Computed values

oxygen-vacancy–nitrogen complex near the interface of an amorphous HfO2 film on amorphous InGaZn4O7 (2.7 Å into the amorphous InGaZn4O7 from interface 1) was studied in HISS (remark: one site in one model; includes a wider rearrangement of the stack; a lower state of another sort isn't counted; a lower structure may be missing; the passivant doesn't stay bonded at the defect; an unsure charge correction; its depth differs with its charge; not checked against measurements), where its defect passivation energy, N2 molecule reference, mid-gap Fermi level of amorphous InGaZn4O7 (negative = energy released) equals -0.69 eV and its energy change on passivation from NH3, evolving 3/2 H2, with the Fermi level at midgap of amorphous InGaZn4O7 (exothermic < 0) equals 0.53 eV.